Relaxed structures from a DFT study of interstitial He at the 1/2⟨111⟩ 71° mixed dislocation in Ta (Im-3m)

They can include metastable forms and reference structures, such as a clean host or a free molecule. Learned potentials proposed many of the starting structures, and made any amorphous part.

The defect in the dipole's cell (HeTa414), relaxed in PBEsol with the first 222 atoms held:
415
Lattice="30.8487 0 -0.4737 1.2608 27.9065 0.4453 0 0 8.5265" pbc="T T T"
Ta 18.21 3.347 -0.18
Ta 30.353 10.195 -0.191
Ta 22.396 5.496 -0.124
Ta 30.56 5.538 -0.113
Ta 26.447 7.771 -0.126
Ta 18.468 7.927 -0.065
Ta 22.48 10.155 -0.084
Ta 14.782 10.532 0.032
Ta 18.66 12.712 -0.027
Ta 14.874 15.332 0.028
Ta 7.152 10.682 0.148
Ta 10.999 13.112 0.087
Ta 7.092 15.407 0.147
Ta 3.541 8.005 0.234
Ta 10.897 8.396 0.165
Ta 3.28 12.8 0.208
Ta 4.018 3.467 0.433
Ta 8.194 5.916 0.442
Ta 8.321 1.388 0.553
Ta 12.544 3.618 0.685
Ta 25.112 5.465 0.83
Ta 16.938 5.655 0.817
Ta 29.119 7.811 0.797
Ta 25.105 10.104 0.831
Ta 21.11 7.844 0.857
Ta 17.312 10.373 0.935
Ta 13.34 8.198 1.018
Ta 13.573 13.009 0.996
Ta 13.613 17.757 0.997
Ta 9.647 20.142 1.04
Ta 13.698 22.417 1.038
Ta 9.606 24.735 1.019
Ta 6.077 8.172 1.098
Ta 9.707 10.812 1.052
Ta 5.829 12.969 1.112
Ta 9.69 15.467 1.05
Ta 13.751 26.983 1.077
Ta 2.086 10.318 1.183
Ta 2.459 5.63 1.303
Ta 6.875 3.611 1.431
Ta 11.108 1.388 1.567
Ta 15.388 3.482 1.689
Ta 11.217 5.923 1.664
Ta 27.736 10.117 1.745
Ta 27.831 5.48 1.782
Ta 19.676 5.563 1.765
Ta 23.771 7.785 1.788
Ta 19.88 10.25 1.843
Ta 15.867 8.04 1.885
Ta 8.526 8.387 1.937
Ta 16.119 12.861 1.906
Ta 8.203 26.988 1.936
Ta 12.26 10.707 1.957
Ta 8.401 13.1 2.016
Ta 12.291 15.434 1.957
Ta 8.356 17.796 2.011
Ta 12.322 20.127 1.968
Ta 8.263 22.433 1.974
Ta 12.353 24.729 1.994
Ta 4.626 10.489 2.079
Ta 0.925 7.888 2.187
Ta 1.184 3.33 2.306
Ta 5.258 5.752 2.266
Ta 5.515 1.293 2.397
Ta 9.711 3.66 2.478
Ta 13.907 1.295 2.568
Ta 18.21 3.347 2.662
Ta 22.396 5.496 2.718
Ta 30.56 5.538 2.73
Ta 14.147 5.773 2.69
Ta 26.447 7.771 2.716
Ta 30.353 10.195 2.651
Ta 18.468 7.927 2.778
Ta 22.48 10.155 2.758
Ta 18.66 12.712 2.816
Ta 14.782 10.532 2.874
Ta 10.998 13.112 2.929
Ta 14.874 15.332 2.871
Ta 10.988 17.809 2.925
Ta 14.983 20.069 2.899
Ta 10.982 22.448 2.926
Ta 6.848 24.683 2.892
Ta 10.978 27.022 2.926
Ta 10.897 8.396 3.007
Ta 7.152 10.682 2.99
Ta 7.092 15.407 2.989
Ta 6.974 20.103 2.959
Ta 15.106 24.668 2.965
Ta 3.541 8.005 3.076
Ta 3.28 12.8 3.051
Ta 4.018 3.467 3.275
Ta 8.194 5.916 3.284
Ta 8.321 1.388 3.396
Ta 12.544 3.618 3.527
Ta 29.119 7.81 3.639
Ta 25.112 5.465 3.672
Ta 16.938 5.655 3.659
Ta 21.11 7.844 3.699
Ta 25.105 10.104 3.673
Ta 17.312 10.373 3.777
Ta 13.573 13.009 3.838
Ta 13.613 17.757 3.839
Ta 6.078 8.172 3.94
Ta 13.341 8.199 3.86
Ta 9.707 10.812 3.894
Ta 9.69 15.466 3.893
Ta 9.647 20.142 3.882
Ta 13.698 22.417 3.88
Ta 9.606 24.735 3.861
Ta 13.751 26.983 3.919
Ta 2.086 10.318 4.026
Ta 5.829 12.969 3.954
Ta 2.459 5.63 4.145
Ta 6.875 3.611 4.273
Ta 11.108 1.388 4.409
Ta 15.388 3.482 4.531
Ta 11.216 5.923 4.506
Ta 27.831 5.48 4.624
Ta 19.676 5.563 4.607
Ta 23.771 7.785 4.63
Ta 27.736 10.117 4.587
Ta 15.867 8.04 4.727
Ta 19.88 10.25 4.685
Ta 16.119 12.861 4.748
Ta 8.527 8.387 4.779
Ta 12.26 10.707 4.799
Ta 12.291 15.434 4.799
Ta 12.322 20.127 4.81
Ta 8.263 22.433 4.816
Ta 12.353 24.729 4.836
Ta 8.203 26.988 4.778
Ta 4.626 10.489 4.921
Ta 8.401 13.1 4.858
Ta 8.356 17.796 4.853
Ta 0.925 7.888 5.029
Ta 1.184 3.33 5.148
Ta 5.258 5.752 5.108
Ta 5.515 1.293 5.239
Ta 9.711 3.66 5.32
Ta 13.907 1.295 5.41
Ta 18.21 3.347 5.504
Ta 14.147 5.773 5.532
Ta 30.353 10.195 5.493
Ta 22.396 5.496 5.561
Ta 30.56 5.538 5.572
Ta 26.447 7.771 5.558
Ta 18.468 7.927 5.62
Ta 22.48 10.155 5.601
Ta 14.782 10.532 5.716
Ta 18.66 12.712 5.658
Ta 14.874 15.332 5.713
Ta 14.984 20.069 5.741
Ta 6.848 24.683 5.734
Ta 10.897 8.396 5.849
Ta 7.152 10.682 5.833
Ta 10.999 13.113 5.771
Ta 7.092 15.407 5.831
Ta 10.988 17.809 5.767
Ta 6.974 20.103 5.801
Ta 10.982 22.448 5.768
Ta 15.106 24.668 5.807
Ta 10.978 27.022 5.768
Ta 3.541 8.005 5.918
Ta 3.28 12.8 5.893
Ta 4.018 3.467 6.117
Ta 8.194 5.916 6.127
Ta 8.321 1.388 6.238
Ta 12.544 3.618 6.369
Ta 25.112 5.465 6.514
Ta 16.938 5.655 6.501
Ta 21.11 7.843 6.541
Ta 29.119 7.811 6.482
Ta 25.105 10.104 6.515
Ta 17.312 10.373 6.619
Ta 13.341 8.198 6.702
Ta 9.707 10.812 6.736
Ta 13.573 13.009 6.68
Ta 9.69 15.467 6.735
Ta 13.613 17.757 6.681
Ta 9.647 20.142 6.724
Ta 13.698 22.417 6.722
Ta 9.606 24.735 6.703
Ta 6.077 8.172 6.782
Ta 5.829 12.969 6.796
Ta 13.751 26.983 6.761
Ta 2.086 10.318 6.868
Ta 2.459 5.63 6.987
Ta 6.875 3.611 7.115
Ta 11.108 1.388 7.251
Ta 11.217 5.923 7.347
Ta 15.388 3.482 7.373
Ta 19.676 5.563 7.45
Ta 27.736 10.117 7.43
Ta 27.831 5.48 7.467
Ta 23.771 7.785 7.473
Ta 19.88 10.25 7.527
Ta 15.867 8.04 7.57
Ta 8.527 8.387 7.621
Ta 12.26 10.707 7.641
Ta 16.119 12.861 7.591
Ta 12.291 15.434 7.642
Ta 8.203 26.988 7.62
Ta 8.401 13.1 7.7
Ta 8.356 17.796 7.695
Ta 12.322 20.127 7.653
Ta 8.263 22.433 7.659
Ta 12.353 24.729 7.678
Ta 4.626 10.49 7.763
Ta 0.925 7.888 7.871
Ta 1.184 3.33 7.99
Ta 5.258 5.752 7.95
Ta 5.515 1.293 8.081
Ta 9.712 3.66 8.162
Ta 13.907 1.295 8.252
Ta 14.147 5.772 8.374
Ta 10.988 17.809 8.61
Ta 6.974 20.103 8.643
Ta 14.983 20.069 8.584
Ta 10.982 22.448 8.611
Ta 6.848 24.683 8.577
Ta 15.106 24.668 8.65
Ta 10.978 27.022 8.611
Ta 22.342 0.933 -0.164
Ta 30.264 14.942 -0.206
Ta 26.487 3.179 -0.104
Ta 26.401 12.441 -0.137
Ta 22.515 14.899 -0.08
Ta 30.691 1.025 -0.037
Ta 19.138 22.261 0.097
Ta 23.537 24.298 0.227
Ta 19.353 26.76 0.203
Ta 28.084 22.01 0.435
Ta 27.767 26.532 0.366
Ta 16.728 1.166 0.71
Ta 25.114 0.896 0.83
Ta 20.988 3.245 0.792
Ta 29.001 12.502 0.765
Ta 25.09 14.79 0.828
Ta 28.946 17.204 0.752
Ta 25.187 19.502 0.768
Ta 29.245 3.232 0.865
Ta 21.217 12.578 0.887
Ta 17.43 15.197 0.942
Ta 21.303 17.374 0.888
Ta 17.617 19.981 0.98
Ta 5.54 22.373 1.028
Ta 1.257 24.46 0.959
Ta 5.409 26.897 0.952
Ta 5.74 17.717 1.102
Ta 1.708 19.909 1.139
Ta 21.869 22.142 1.056
Ta 17.875 24.572 1.095
Ta 1.965 15.116 1.175
Ta 22.177 26.625 1.185
Ta 26.358 24.292 1.258
Ta 2.68 1.162 1.414
Ta 30.584 26.625 1.361
Ta 30.896 22.17 1.502
Ta 19.548 1.03 1.691
Ta 27.691 14.796 1.738
Ta 31.471 17.427 1.671
Ta 27.888 0.925 1.822
Ta 23.74 3.184 1.763
Ta 23.799 12.475 1.801
Ta 23.824 17.198 1.803
Ta 27.594 19.398 1.813
Ta 19.969 15.046 1.853
Ta 16.209 17.66 1.915
Ta 20.206 19.869 1.881
Ta 4.077 24.592 1.926
Ta 4.323 20.021 2.039
He 26.794 21.764 2.004
Ta 16.411 22.349 1.991
Ta 0.73 12.635 2.145
Ta 4.516 15.276 2.08
Ta 24.548 22.006 2.101
Ta 20.675 24.448 2.072
Ta 16.538 26.888 2.065
Ta 24.983 26.528 2.189
Ta 29.225 24.31 2.326
Ta 30.267 14.94 2.64
Ta 30.021 19.748 2.638
Ta 22.341 0.929 2.678
Ta 26.487 3.178 2.738
Ta 26.402 12.441 2.705
Ta 26.38 17.072 2.705
Ta 30.691 1.024 2.805
Ta 22.515 14.9 2.763
Ta 18.773 17.535 2.826
Ta 22.722 19.691 2.752
Ta 2.582 26.767 2.815
Ta 2.807 22.287 2.925
Ta 19.135 22.26 2.945
Ta 3.159 17.593 3.039
Ta 19.351 26.757 3.046
Ta 23.516 24.314 3.086
Ta 27.763 26.521 3.208
Ta 28.161 22.021 3.48
Ta 16.728 1.164 3.553
Ta 20.988 3.244 3.633
Ta 29.002 12.502 3.608
Ta 28.942 17.222 3.603
Ta 25.176 19.516 3.587
Ta 25.113 0.889 3.671
Ta 29.244 3.231 3.707
Ta 21.217 12.578 3.729
Ta 25.09 14.792 3.673
Ta 21.304 17.372 3.734
Ta 17.43 15.197 3.784
Ta 17.616 19.982 3.825
Ta 1.257 24.469 3.799
Ta 5.41 26.898 3.794
Ta 5.74 17.717 3.945
Ta 21.917 22.134 3.912
Ta 5.541 22.374 3.87
Ta 17.871 24.57 3.937
Ta 1.965 15.115 4.018
Ta 1.707 19.905 3.981
Ta 22.176 26.62 4.032
Ta 26.386 24.249 4.121
Ta 30.586 26.631 4.202
Ta 2.68 1.161 4.257
Ta 30.908 22.175 4.36
Ta 19.549 1.03 4.534
Ta 31.466 17.427 4.513
Ta 23.74 3.183 4.605
Ta 23.8 12.475 4.643
Ta 27.691 14.803 4.582
Ta 27.888 0.926 4.663
Ta 19.971 15.048 4.695
Ta 23.827 17.201 4.65
Ta 27.541 19.518 4.653
Ta 20.214 19.866 4.725
Ta 16.21 17.659 4.758
Ta 16.415 22.349 4.834
Ta 4.075 24.592 4.768
Ta 4.515 15.277 4.923
Ta 4.323 20.023 4.882
Ta 20.691 24.431 4.914
Ta 16.538 26.887 4.908
Ta 0.729 12.637 4.988
Ta 24.902 21.984 4.958
Ta 24.981 26.523 5.034
Ta 29.244 24.314 5.171
Ta 22.343 0.927 5.522
Ta 26.402 12.444 5.548
Ta 30.263 14.948 5.479
Ta 26.385 17.092 5.544
Ta 29.996 19.76 5.469
Ta 30.692 1.026 5.648
Ta 26.487 3.178 5.58
Ta 22.518 14.901 5.606
Ta 22.744 19.712 5.596
Ta 18.777 17.538 5.668
Ta 2.581 26.768 5.658
Ta 2.809 22.287 5.771
Ta 19.148 22.256 5.78
Ta 3.155 17.596 5.883
Ta 23.551 24.285 5.919
Ta 19.361 26.751 5.888
Ta 27.768 26.527 6.051
Ta 27.978 22.001 6.206
Ta 16.73 1.162 6.394
Ta 29.002 12.505 6.449
Ta 28.937 17.231 6.445
Ta 25.184 19.499 6.442
Ta 25.114 0.889 6.514
Ta 20.988 3.244 6.475
Ta 29.245 3.231 6.549
Ta 25.092 14.796 6.513
Ta 21.217 12.579 6.571
Ta 17.432 15.197 6.626
Ta 21.307 17.377 6.574
Ta 1.256 24.462 6.641
Ta 5.41 26.898 6.636
Ta 17.622 19.984 6.665
Ta 5.54 22.374 6.712
Ta 5.739 17.717 6.787
Ta 1.697 19.91 6.825
Ta 21.932 22.145 6.751
Ta 17.876 24.568 6.777
Ta 1.962 15.116 6.86
Ta 22.191 26.615 6.873
Ta 26.388 24.243 6.967
Ta 30.584 26.627 7.043
Ta 2.68 1.161 7.099
Ta 30.877 22.173 7.196
Ta 19.55 1.03 7.376
Ta 23.74 3.184 7.446
Ta 27.688 14.803 7.422
Ta 31.46 17.434 7.353
Ta 27.888 0.925 7.507
Ta 23.8 12.477 7.485
Ta 19.972 15.05 7.538
Ta 23.822 17.198 7.487
Ta 27.545 19.515 7.515
Ta 16.211 17.66 7.599
Ta 20.223 19.872 7.566
Ta 4.077 24.591 7.61
Ta 4.32 20.023 7.723
Ta 16.413 22.349 7.676
Ta 16.538 26.888 7.749
Ta 0.73 12.636 7.83
Ta 4.514 15.277 7.764
Ta 24.861 21.977 7.786
Ta 20.695 24.443 7.753
Ta 24.988 26.524 7.875
Ta 29.25 24.313 8.003
Ta 30.01 19.752 8.316
Ta 26.379 17.087 8.39
Ta 22.749 19.718 8.441
Ta 18.776 17.536 8.51
Ta 2.578 26.764 8.5
Ta 2.807 22.287 8.613
Ta 3.155 17.596 8.724

The defect in the dipole's cell (HeTa414), relaxed in PBEsol with the first 222 atoms held:
415
Lattice="30.8487 0 -0.4737 1.2608 27.9065 0.4453 0 0 8.5265" pbc="T T T"
Ta 18.21 3.347 -0.18
Ta 30.353 10.195 -0.191
Ta 22.396 5.496 -0.124
Ta 30.56 5.538 -0.113
Ta 26.447 7.771 -0.126
Ta 18.468 7.927 -0.065
Ta 22.48 10.155 -0.084
Ta 14.782 10.532 0.032
Ta 18.66 12.712 -0.027
Ta 14.874 15.332 0.028
Ta 7.152 10.682 0.148
Ta 10.999 13.112 0.087
Ta 7.092 15.407 0.147
Ta 3.541 8.005 0.234
Ta 10.897 8.396 0.165
Ta 3.28 12.8 0.208
Ta 4.018 3.467 0.433
Ta 8.194 5.916 0.442
Ta 8.321 1.388 0.553
Ta 12.544 3.618 0.685
Ta 25.112 5.465 0.83
Ta 16.938 5.655 0.817
Ta 29.119 7.811 0.797
Ta 25.105 10.104 0.831
Ta 21.11 7.844 0.857
Ta 17.312 10.373 0.935
Ta 13.34 8.198 1.018
Ta 13.573 13.009 0.996
Ta 13.613 17.757 0.997
Ta 9.647 20.142 1.04
Ta 13.698 22.417 1.038
Ta 9.606 24.735 1.019
Ta 5.402 26.893 0.951
Ta 6.077 8.172 1.098
Ta 9.707 10.812 1.052
Ta 5.829 12.969 1.112
Ta 9.69 15.467 1.05
Ta 13.751 26.983 1.077
Ta 2.086 10.318 1.183
Ta 2.459 5.63 1.303
Ta 2.677 1.157 1.415
Ta 6.875 3.611 1.431
Ta 11.108 1.388 1.567
Ta 15.388 3.482 1.689
Ta 11.217 5.923 1.664
Ta 27.736 10.117 1.745
Ta 27.831 5.48 1.782
Ta 19.676 5.563 1.765
Ta 23.771 7.785 1.788
Ta 19.88 10.25 1.843
Ta 15.867 8.04 1.885
Ta 8.526 8.387 1.937
Ta 16.119 12.861 1.906
Ta 8.203 26.988 1.936
Ta 12.26 10.707 1.957
Ta 8.401 13.1 2.016
Ta 12.291 15.434 1.957
Ta 8.356 17.796 2.011
Ta 12.322 20.127 1.968
Ta 8.263 22.433 1.974
Ta 12.353 24.729 1.994
Ta 4.626 10.489 2.079
Ta 0.925 7.888 2.187
Ta 1.184 3.33 2.306
Ta 5.258 5.752 2.266
Ta 5.515 1.293 2.397
Ta 9.711 3.66 2.478
Ta 13.907 1.295 2.568
Ta 18.21 3.347 2.662
Ta 22.396 5.496 2.718
Ta 30.56 5.538 2.73
Ta 14.147 5.773 2.69
Ta 26.447 7.771 2.716
Ta 30.353 10.195 2.651
Ta 18.468 7.927 2.778
Ta 22.48 10.155 2.758
Ta 18.66 12.712 2.816
Ta 14.782 10.532 2.874
Ta 10.998 13.112 2.929
Ta 14.874 15.332 2.871
Ta 10.988 17.809 2.925
Ta 10.982 22.448 2.926
Ta 6.848 24.683 2.892
Ta 10.978 27.022 2.926
Ta 10.897 8.396 3.007
Ta 7.152 10.682 2.99
Ta 7.092 15.407 2.989
Ta 6.974 20.103 2.959
Ta 3.541 8.005 3.076
Ta 3.28 12.8 3.051
Ta 4.018 3.467 3.275
Ta 8.194 5.916 3.284
Ta 8.321 1.388 3.396
Ta 12.544 3.618 3.527
Ta 29.119 7.81 3.639
Ta 25.112 5.465 3.672
Ta 16.938 5.655 3.659
Ta 21.11 7.844 3.699
Ta 25.105 10.104 3.673
Ta 17.312 10.373 3.777
Ta 13.573 13.009 3.838
Ta 13.613 17.757 3.839
Ta 5.402 26.893 3.793
Ta 6.078 8.172 3.94
Ta 13.341 8.199 3.86
Ta 9.707 10.812 3.894
Ta 9.69 15.466 3.893
Ta 9.647 20.142 3.882
Ta 13.698 22.417 3.88
Ta 9.606 24.735 3.861
Ta 13.751 26.983 3.919
Ta 2.086 10.318 4.026
Ta 5.829 12.969 3.954
Ta 2.459 5.63 4.145
Ta 2.677 1.157 4.257
Ta 6.875 3.611 4.273
Ta 11.108 1.388 4.409
Ta 15.388 3.482 4.531
Ta 11.216 5.923 4.506
Ta 27.831 5.48 4.624
Ta 19.676 5.563 4.607
Ta 23.771 7.785 4.63
Ta 27.736 10.117 4.587
Ta 15.867 8.04 4.727
Ta 19.88 10.25 4.685
Ta 16.119 12.861 4.748
Ta 8.527 8.387 4.779
Ta 12.26 10.707 4.799
Ta 12.291 15.434 4.799
Ta 12.322 20.127 4.81
Ta 8.263 22.433 4.816
Ta 12.353 24.729 4.836
Ta 8.203 26.988 4.778
Ta 4.626 10.489 4.921
Ta 8.401 13.1 4.858
Ta 8.356 17.796 4.853
Ta 0.925 7.888 5.029
Ta 1.184 3.33 5.148
Ta 5.258 5.752 5.108
Ta 5.515 1.293 5.239
Ta 9.711 3.66 5.32
Ta 13.907 1.295 5.41
Ta 18.21 3.347 5.504
Ta 14.147 5.773 5.532
Ta 30.353 10.195 5.493
Ta 22.396 5.496 5.561
Ta 30.56 5.538 5.572
Ta 26.447 7.771 5.558
Ta 18.468 7.927 5.62
Ta 22.48 10.155 5.601
Ta 14.782 10.532 5.716
Ta 18.66 12.712 5.658
Ta 14.874 15.332 5.713
Ta 6.848 24.683 5.734
Ta 10.897 8.396 5.849
Ta 7.152 10.682 5.833
Ta 10.999 13.113 5.771
Ta 7.092 15.407 5.831
Ta 10.988 17.809 5.767
Ta 6.974 20.103 5.801
Ta 10.982 22.448 5.768
Ta 10.978 27.022 5.768
Ta 3.541 8.005 5.918
Ta 3.28 12.8 5.893
Ta 4.018 3.467 6.117
Ta 8.194 5.916 6.127
Ta 8.321 1.388 6.238
Ta 12.544 3.618 6.369
Ta 25.112 5.465 6.514
Ta 16.938 5.655 6.501
Ta 21.11 7.843 6.541
Ta 29.119 7.811 6.482
Ta 25.105 10.104 6.515
Ta 17.312 10.373 6.619
Ta 5.402 26.893 6.635
Ta 13.341 8.198 6.702
Ta 9.707 10.812 6.736
Ta 13.573 13.009 6.68
Ta 9.69 15.467 6.735
Ta 13.613 17.757 6.681
Ta 9.647 20.142 6.724
Ta 13.698 22.417 6.722
Ta 9.606 24.735 6.703
Ta 6.077 8.172 6.782
Ta 5.829 12.969 6.796
Ta 13.751 26.983 6.761
Ta 2.086 10.318 6.868
Ta 2.459 5.63 6.987
Ta 2.677 1.157 7.099
Ta 6.875 3.611 7.115
Ta 11.108 1.388 7.251
Ta 11.217 5.923 7.347
Ta 15.388 3.482 7.373
Ta 19.676 5.563 7.45
Ta 27.736 10.117 7.43
Ta 27.831 5.48 7.467
Ta 23.771 7.785 7.473
Ta 19.88 10.25 7.527
Ta 15.867 8.04 7.57
Ta 8.527 8.387 7.621
Ta 12.26 10.707 7.641
Ta 16.119 12.861 7.591
Ta 12.291 15.434 7.642
Ta 8.203 26.988 7.62
Ta 8.401 13.1 7.7
Ta 8.356 17.796 7.695
Ta 12.322 20.127 7.653
Ta 8.263 22.433 7.659
Ta 12.353 24.729 7.678
Ta 4.626 10.49 7.763
Ta 0.925 7.888 7.871
Ta 1.184 3.33 7.99
Ta 5.258 5.752 7.95
Ta 5.515 1.293 8.081
Ta 9.712 3.66 8.162
Ta 13.907 1.295 8.252
Ta 14.147 5.772 8.374
Ta 10.988 17.809 8.61
Ta 6.974 20.103 8.643
Ta 10.982 22.448 8.611
Ta 6.848 24.683 8.577
Ta 10.978 27.022 8.611
Ta 22.344 0.93 -0.163
Ta 30.264 14.942 -0.201
Ta 26.487 3.178 -0.105
Ta 26.402 12.444 -0.137
Ta 22.519 14.907 -0.074
Ta 30.691 1.023 -0.038
Ta 19.128 22.26 0.096
Ta 23.524 24.304 0.225
Ta 19.349 26.762 0.204
Ta 27.774 26.523 0.359
Ta 27.875 21.991 0.451
Ta 16.728 1.166 0.711
Ta 25.117 0.888 0.831
Ta 20.989 3.244 0.791
Ta 29.002 12.503 0.766
Ta 25.092 14.789 0.828
Ta 28.944 17.227 0.759
Ta 25.219 19.504 0.757
Ta 29.245 3.231 0.864
Ta 21.217 12.582 0.887
Ta 17.432 15.198 0.942
Ta 21.31 17.384 0.889
Ta 17.619 19.982 0.982
Ta 21.868 22.155 1.038
Ta 5.536 22.374 1.026
Ta 1.238 24.445 0.952
Ta 5.742 17.717 1.103
Ta 1.715 19.903 1.144
Ta 17.866 24.574 1.093
Ta 1.965 15.111 1.177
Ta 22.178 26.628 1.189
Ta 26.376 24.247 1.278
Ta 30.587 26.623 1.358
Ta 30.862 22.155 1.488
Ta 19.55 1.031 1.692
Ta 27.693 14.804 1.737
Ta 31.471 17.416 1.669
Ta 27.891 0.925 1.822
Ta 23.741 3.183 1.762
Ta 23.8 12.474 1.801
Ta 23.829 17.196 1.805
Ta 27.583 19.526 1.827
Ta 19.971 15.051 1.854
Ta 16.212 17.659 1.915
Ta 20.22 19.869 1.888
Ta 24.611 22.008 1.925
Ta 4.07 24.586 1.924
Ta 4.326 20.022 2.039
Ta 16.407 22.347 1.991
Ta 0.729 12.634 2.146
Ta 4.517 15.276 2.08
Ta 20.673 24.453 2.066
Ta 16.534 26.89 2.064
Ta 24.993 26.519 2.185
Ta 29.25 24.322 2.311
Ta 30.267 14.941 2.642
Ta 30.045 19.719 2.646
Ta 22.344 0.929 2.678
Ta 26.488 3.179 2.737
Ta 26.402 12.441 2.706
Ta 26.391 17.071 2.705
Ta 30.692 1.023 2.805
Ta 22.514 14.899 2.766
Ta 18.778 17.537 2.83
Ta 22.745 19.722 2.762
Ta 2.577 26.762 2.815
Ta 14.98 20.066 2.9
Ta 2.804 22.286 2.923
Ta 19.129 22.26 2.942
Ta 3.163 17.592 3.042
Ta 15.099 24.67 2.964
Ta 19.347 26.76 3.047
Ta 23.542 24.3 3.069
Ta 27.772 26.529 3.204
Ta 28.223 22.015 3.306
He 25.978 21.776 3.413
Ta 16.727 1.166 3.554
Ta 20.988 3.246 3.634
Ta 29.002 12.503 3.607
Ta 28.948 17.223 3.605
Ta 25.168 19.39 3.596
Ta 25.115 0.896 3.671
Ta 29.245 3.232 3.706
Ta 21.216 12.579 3.73
Ta 25.092 14.783 3.673
Ta 21.305 17.383 3.732
Ta 17.432 15.197 3.785
Ta 17.618 19.98 3.825
Ta 1.254 24.462 3.794
Ta 5.743 17.717 3.945
Ta 21.881 22.149 3.897
Ta 5.54 22.374 3.87
Ta 17.863 24.574 3.934
Ta 1.967 15.11 4.019
Ta 1.722 19.905 3.988
Ta 22.18 26.621 4.029
Ta 26.405 24.294 4.14
Ta 30.585 26.627 4.205
Ta 30.909 22.164 4.343
Ta 19.551 1.032 4.534
Ta 31.473 17.419 4.515
Ta 23.74 3.184 4.605
Ta 23.8 12.474 4.644
Ta 27.694 14.803 4.582
Ta 27.573 19.512 4.645
Ta 27.89 0.928 4.664
Ta 19.972 15.052 4.697
Ta 23.825 17.179 4.656
Ta 20.22 19.873 4.729
Ta 16.213 17.659 4.758
Ta 16.408 22.347 4.833
Ta 4.067 24.588 4.767
Ta 4.517 15.276 4.923
Ta 4.326 20.022 4.883
Ta 20.673 24.444 4.907
Ta 16.535 26.889 4.907
Ta 0.73 12.634 4.989
Ta 24.69 21.999 4.969
Ta 24.988 26.53 5.026
Ta 29.228 24.306 5.171
Ta 22.344 0.929 5.519
Ta 26.403 12.441 5.548
Ta 30.266 14.94 5.486
Ta 26.392 17.086 5.547
Ta 30.017 19.745 5.484
Ta 30.691 1.023 5.648
Ta 26.487 3.179 5.58
Ta 22.517 14.901 5.611
Ta 22.755 19.726 5.61
Ta 18.782 17.54 5.671
Ta 14.981 20.066 5.742
Ta 2.574 26.764 5.659
Ta 2.801 22.287 5.77
Ta 19.13 22.26 5.781
Ta 15.1 24.67 5.806
Ta 3.161 17.592 5.885
Ta 23.517 24.303 5.919
Ta 19.352 26.758 5.888
Ta 27.768 26.525 6.044
Ta 27.914 21.985 6.148
Ta 16.728 1.165 6.395
Ta 28.949 17.223 6.448
Ta 25.214 19.502 6.422
Ta 25.115 0.889 6.514
Ta 20.988 3.244 6.475
Ta 29.245 3.23 6.549
Ta 29.001 12.505 6.451
Ta 25.095 14.789 6.515
Ta 21.217 12.58 6.572
Ta 17.433 15.198 6.627
Ta 21.315 17.39 6.576
Ta 1.234 24.457 6.639
Ta 17.621 19.982 6.668
Ta 21.9 22.153 6.729
Ta 5.538 22.375 6.711
Ta 5.741 17.717 6.789
Ta 1.705 19.908 6.829
Ta 17.863 24.573 6.777
Ta 1.964 15.113 6.86
Ta 22.181 26.623 6.874
Ta 26.374 24.242 6.959
Ta 30.572 26.618 7.045
Ta 30.848 22.166 7.176
Ta 19.549 1.032 7.376
Ta 23.74 3.183 7.447
Ta 27.691 14.809 7.424
Ta 31.468 17.421 7.356
Ta 27.889 0.922 7.505
Ta 23.8 12.476 7.486
Ta 19.974 15.052 7.539
Ta 23.833 17.205 7.491
Ta 27.576 19.51 7.497
Ta 16.214 17.659 7.6
Ta 20.23 19.875 7.571
Ta 4.066 24.585 7.611
Ta 4.321 20.024 7.725
Ta 24.798 21.99 7.725
Ta 16.408 22.347 7.676
Ta 16.534 26.891 7.749
Ta 0.729 12.635 7.831
Ta 4.516 15.276 7.765
Ta 20.673 24.446 7.75
Ta 24.988 26.525 7.868
Ta 29.216 24.292 8.005
Ta 30.022 19.74 8.328
Ta 26.385 17.091 8.393
Ta 18.783 17.54 8.512
Ta 22.77 19.734 8.457
Ta 2.567 26.756 8.5
Ta 14.981 20.065 8.584
Ta 2.793 22.282 8.613
Ta 15.101 24.67 8.649
Ta 3.16 17.594 8.726
